Simulation summary

When the ligand transfer F* + BBr3 → Br* + BFBr2, which hands Br to a top Zn atom (originally bonded to 5 F) on (110) ZnF₂ surface (1.65 nm² surface cell) is calculated with RPBE//r²SCAN+rVV10 (remark: not checked against measurements), the energy of the most stable bound state found, relative to the separated reactants is -0.54 eV.